Computed values

r2SCAN run on Sr2CoAsN [P4/mmm] finished: nitrogen 2p occupation number per atom = 4.6, occupied N 2p band center relative to the Fermi level = -3.74 eV
r2SCAN+rVV10 run on Fr3HI2 [P-3m1] finished: theoretical VBM–CBM gap = 3.00 eV
r2SCAN+rVV10 run on SrPtAuBi2 [P21/m] finished: Im ε_inter at ħω = 0.5 eV = 65, Im ε_inter at ħω = 0.75 eV = 42, Im ε_inter at ħω = 1 eV = 30, Im ε_inter at ħω = 1.25 eV = 22, Im ε_inter at ħω = 1.5 eV = 20, Im ε_inter at ħω = 2 eV = 15
r2SCAN run on Mg2Ni2Zn [Immm] finished: lightness in the CIE L*a*b* color space = 81, a* = -2, b* coordinate in CIELAB colour space = 8, C* (CIELAB color) = 8